- HfZr2O in Pnna, orthorhombic, V_{Hf}^0 center, simulation box of 32 atoms: HISS density of states within about 0.4 eV of the Fermi energy 0.378 states/eV per atom
- Cs2NaAlF6 in Fm-3m, cubic, V_{Al}^0 center, simulation box of 40 atoms: GGA-PBEsol total magnetic moment per cell 3 μ_B, maximum site-projected spin moment 0.363 μ_B
- Sc2Fe3Cu in P63/mmc: MACE-MPA-0 (machine-learned potential) G_H 52.60 GPa, aggregate Young's modulus Y (VRH) 137.3 GPa, C11 203.9 GPa, C12 96.26 GPa, C13 68.84 GPa, C33 186.1 GPa
- Ni3Co2Pt in Pm: HSE density of states within about 0.4 eV of the Fermi energy 0.282 states/eV per atom, spin polarization near the Fermi level -24.13 %, maximum site-projected spin moment 2.251 μ_B